DFT results

vdW-DF-cx gives Al₃BN₂P₂ in P4̄m2 (remark: doubtful) a hole mass (harmonic mean over directions) of 0.438 m_e.

optB88-vdW gives RbKCaPbO₄ in P2/m a hole mass (harmonic mean over directions) of 1.421 m_e and an energy of mixing from K2CaPbO4 and Rb2CaPbO4 in the P2/m structure of 17.13 meV/atom.

PET-MAD-S 1.6 (machine-learned potential) gives zinc-blende SiGe (-1.2% equibiaxial strain in (110)) a lowest optical phonon at the zone centre (negative if imaginary) of 414.7 cm⁻¹, a mean lattice thermal conductivity at 300 K of 132.1 W/(m K) and a mean lattice thermal conductivity at 300 K with a single isotope of each element of 186.5 W/(m K).

OFR2 gives CaRhP in P-6m2 (remark: doubtful) a density of states within about 0.2 eV of the Fermi level of 0.717 states/eV per atom.